First-principles data

Compound & Symmetry & System & Theory & Remark & Result \\
\hline
a-Si:H (10% H, H$_{12}$Si$_{108}$ cell) & - & reaction Si-H + CH3OH → Si-OCH3 + H2 of one molecule with one Si-H bond, mean over 3 typical bonds & r2SCAN+rVV10 & barely checked against measurements; a learned potential made the glass; some cells of the glass have a lower form; probably about 0.2 eV too low, to judge by coupled cluster on molecules & transition state energy E$_{TS}$ (referenced to the free gas and pristine glass) 2.05 eV \\
non-crystalline In$_2$O$_3$ & - & O atom (bonded to 4 In at 2.07 to 2.30 Å) (the higher in coupling of 2 such), defect-free, quenched sample 5 & r²SCAN & such values missed their lab check; a learned potential made the glass & ¹⁷O QCC (C_Q) 2.52 MHz; quadrupole asymmetry parameter η 0.22 \\
bare NiAl(110) & - & C atom (bonded to 3 H and N; one of 8 alike) of intact adsorbed Zr(NMe2)4, coverage 1.08 per nm² & r2SCAN ΔSCF on r2SCAN+rVV10 geometries & not checked against measurements & core-level C 1s binding-energy shift (relative to C bonded to 3 H and N in gaseous Zr(NMe2)4, a mean over 8 such atoms, after adding the adsorbate-free surface's work function) -0.73 eV; initial-state part of the C 1s shift (relative to C bonded to 3 H and N in gaseous Zr(NMe2)4, a mean over 8 such atoms, after adding the adsorbate-free surface's work function) 1.18 eV; final-state (screening) part of the C 1s shift (relative to C bonded to 3 H and N in gaseous Zr(NMe2)4, a mean over 8 such atoms, after adding the adsorbate-free surface's work function) -1.91 eV \\
perovskite BaTiO3 with 2 N for O and 1 O vacancy in 8 formula units & - & lowest arrangement found, stress-free, space group P1 & DD-PBE0 on r2SCAN+rVV10 geometries & not checked against measurements & calculated band-gap energy 3.0 eV \\
the reaction CH2CH* → CH2* + CH* on Si/Ti-terminated Ti5Si3(0001) & - & - & rev-vdW-DF2 & the program warned about an electronic state & d$_{TS}$(C–C) of the breaking bond 2.05 angstrom; magnitude of the imaginary vibrational wavenumber at the saddle point, slab kept rigid 390 cm-1; net Bader charge on the adsorbate in the activated complex -1.84 e; ΔZPE‡ (forward) -0.05 eV \\
MgO & Fm-3m & Li on Mg's site next to Li on Mg's site, charge -1, spin 1/2, about C2v symmetry, nucleus: Li with 5 O at 2.02 to 2.19 Å, part of the defect, 2.33 Å from the atom with the most spin, mean of 2 alike & HSE & HSE06, which gave the structure, may spread the hole too far & ⁷Li isotropic hyperfine coupling constant -3.56 MHz; ⁷Li dipolar hyperfine coupling T (A∥ = a$_{iso}$ + 2T) 1.82 MHz; e²qQ/h for ⁷Li -0.06 MHz; local spin population from Voronoi analysis -0.001 electrons \\
amorphous In-Ga oxide (In:Ga = 3:1) & - & In atom (bonded to 5 O; 3.80 Å from the defect) at an O vacancy holding two H (charge 0; as two H on metals; the missing O was bonded to 4 In; nearest metals In at 2.2 Å, In at 2.2 Å, In at 2.2 Å, In at 2.4 Å and In at 3.7 Å) & r²SCAN & such values missed their lab check, which had only other elements; a learned potential made the glass & ¹¹⁵In nuclear quadrupole coupling constant (C_Q) 279 MHz; quadrupole asymmetry parameter η 0.52 \\
otherwise H-covered Si(110) & - & reaction C2H2(g) → C2H2* (addition to dangling bonds; one C atom bonds to each site) at two top atoms that face each other across a trough (bare Si and bare Si), 1.25 nm² cell & transition-state theory on RPBE//r2SCAN+rVV10 & r2SCAN+rVV10 missed its lab check on barriers & common logarithm of the barrier-crossing frequency per free site, in s⁻¹, from the gas at 1 Torr and 400 °C 2.3; common logarithm of the barrier-crossing frequency per free site, in s⁻¹, from the gas at 1 Torr and 600 °C 2.8; common logarithm of the barrier-crossing frequency per free site, in s⁻¹, from the gas at 1 Torr and 800 °C 3.2; common logarithm of the barrier-crossing frequency per free site, in s⁻¹, from the gas at 1 Torr and 1000 °C 3.5 \\
Rh(hfac)(CO)2 adsorbed on Rh(211) precovered with 5.6 Al per nm² & - & 1.78 nm² cell, hfac: hexafluoroacetylacetonate & r2SCAN+rVV10//rev-vdW-DF2 & the same calculation in rev-vdW-DF2 missed its lab check on clean surfaces; it may split as it lands; the slab's lower magnetic state isn't used; it binds differently on the clean surface & change in E$_{ads}$ with respect to the pristine surface (positive = less strongly bound) -1.49 eV \\
tungsten carbide & P$\bar{6}$m2 & vacancy-mediated Fe diffusion, on W's site, paired with a vacancy of W & RPBE on r2SCAN geometries & - & magnetic moment of Fe at the transition state 0.59 Bohr magnetons \\
breaking of the Al-N bond in a cluster model of AlN, Al(OH)$_2$(H$_2$O)-NH$_2$, on reaction with OH⁻ in the aqueous phase & - & 3 further explicit waters, etchant at 1 mol/L, hydrolysis & r2SCAN-D4/SMD//B3LYP-D4 & this method missed its lab check; the change with temperature is unreliable; the metal has fewer neighbors than in many solids, so may react far more easily than its film; the metal may hold too few waters; ωB97M-V's barriers on metals are below measured ones & log10 of the reaction rate per bond in 1/s from the Eyring equation at 80 °C with 1 M etchant 11.9 \\
gaseous RuH2(SiH2Cl)Cl(PF3)3 & - & - & ωB97X-D3(BJ) & - & net dipole moment 2.97 D \\
gas-phase formation of WBr₃I₂ and HBr from WBr₄I and HI by protonolysis & - & - & transition-state theory with Eckart tunneling on ωB97M-V//ωB97X-D3(BJ) & this method missed its lab check on rates; strong spin-orbit coupling is left out & log10(k$_∞$/cm³ molecule⁻¹ s⁻¹) at 100 °C -18.0; log10(k$_∞$/cm³ molecule⁻¹ s⁻¹) at 200 °C -17.2; log10(k$_∞$/cm³ molecule⁻¹ s⁻¹) at 300 °C -16.6; log10(k$_∞$/cm³ molecule⁻¹ s⁻¹) at 400 °C -16.1 \\
reactant complex of the gas-phase protolysis MoOCl$_4$ + CH$_3$C(O)OH → MoO(CH$_3$C(O)O)Cl$_3$ + HCl & - & singlet & ωB97X-D3(BJ) & - & H-Cl internuclear distance for the bond formed in going from reactants to products 2.14 angstrom; H-Cl Mayer bond order (bond formed by the reaction) 0.12 \\
fluorinated m-ZrO$_2$($\bar{1}$11), F areal density 18.0 × 10¹⁴ cm⁻² & - & reaction Zr(OCH3)3* + F* + CH3OH(g) → Zr(OCH3)4* + HF(g) at a top Zr atom (originally bonded to 6 F; already out on the surface, 6.4 Å from its lattice site), in a rebuilt form of the surface, 1.33 nm² cell & rev-vdW-DF2//r2SCAN+rVV10 & not checked against measurements; includes a rearrangement of the surface; the surface has many rebuilt forms, and lower ones may exist; the surface is metastable, as it has a lower form & energy of reaction for ligand uptake 0.00 eV \\
O_3≡Si• defect near the SiO$_2$/Si(001) interface (model 3) & - & 3.6 Å into the amorphous SiO2 from interface 2, total charge 0, reaction: Si-H + H2O → Si-OH + H2 & HSE & one path at one site in one model; an end point may not be fully relaxed; not checked against measurements & energy of the initial state with respect to a lone neutral passivated site and a free H$_2$O molecule -0.12 eV; transition-state energy relative to the isolated neutral passivated site and gas-phase H$_2$O 1.44 eV; product-state energy referenced to the isolated neutral passivated defect and gaseous H$_2$O -0.73 eV \\
wurtzite GaN & P63mc & Zn on Ga's site next to a vacancy of Ga, charge -1, spin 3/2, about C1 symmetry, nucleus: Ga with 4 N at 1.93 to 1.95 Å, 3.86 Å from the atom with the most spin & HSE & the isotropic part lacks core polarization & smallest-magnitude principal value of the ⁶⁹Ga hyperfine tensor -32.4 MHz; intermediate-magnitude principal value of the ⁶⁹Ga hyperfine tensor -33.0 MHz; principal value of A(⁶⁹Ga) with the greatest magnitude -33.9 MHz \\
amorphous oxide of In and Zn in the atomic ratio 5:1 & - & In atom (bonded to 5 O at 2.09 to 2.39 Å), defect-free, quenched sample 3 & HSE06 on r2SCAN geometries & such values missed their lab check, which had only other elements; a learned potential made the glass & ¹¹⁵In nuclear quadrupole coupling constant (C_Q) -103 MHz \\
wurtzite AlN & P63mc & P on Al's site, net spin 1 μB at charge +1 and 0 μB at charge 0, in a metastable form at charge +1 & DD-r2SCAN + one-dimensional multiphonon theory with HSE06 coupling & one charge is never the lowest (negative U); depends on where the coupling is taken; such values missed their lab check badly, and real capture can be far faster & hole capture cross-section σ$_p$ at room temperature via direct multiphonon emission, defect charge q = 0 before capture 2.2e-23 cm² \\
diamond(111), with one H on each top C atom, after replacing 9.1 H per nm² by F & - & reaction H(surface) + HF(g) → F(surface) + H2(g), 0.88 nm² cell & RPBE//r2SCAN+rVV10 & r2SCAN+rVV10 missed its lab check on metals & average ΔE of reaction over the coverage range from zero to the present coverage 1.05 eV; average ΔE of reaction over the coverage range from 4.6 per nm² to the present coverage 1.22 eV \\
cobalt aluminide & Pm$\bar{3}$m & O atoms randomly occupying interstitial sites, 11.8 per 100 lattice sites, begun with parallel moments & GGA-PBEsol & the interstitials may not be on their most stable site; not fully relaxed & average magnitude of the atomic magnetic moments 0.05 Bohr magnetons; largest absolute magnetic moment on any atom 0.86 Bohr magnetons \\
the gas-phase abstraction SiH(N(CH3)2)3 + Br → SiH(N(CH2)(CH3))(N(CH3)2)2 + HBr & - & - & PBE0-D3(BJ)//ωB97X-D3(BJ) & - & reaction enthalpy ΔH$_r$ (298 K) 8.5 kJ/mol \\
amorphous Al$_2$O$_3$ (7.2 F nm⁻²) & - & ligand transfer F* + AlCl2(CH3) → Cl* + AlFCl(CH3), which hands Cl to a top Al atom (originally bonded to 2 O and 2 F), 1.11 nm² cell & HSE06-D3(BJ)//r2SCAN+rVV10 & not checked against measurements; one patch of a glass that a learned potential made; the surface is metastable, as it has a lower form & adsorption energy of the reactant in the initial state, negative when bound -2.00 eV; ΔE$_{rxn}$ (separated reactants → separated products) -0.04 eV; energy change from the separated reactants to the products as adsorbed, desorption not included -1.53 eV; desorption energy of the volatile product 1.48 eV \\
hydrogen interstitial in an amorphous HfO$_2$ capacitor stack with Ru(0001) electrodes & - & 4.2 Å from the electrode's outer plane at interface 1, in the amorphous HfO2, 10.5×10¹³ per cm² & LAK & one site in one model; only its sign was checked against measurements & electron Schottky barrier shift (positive if the effective work function rises) -0.33 eV \\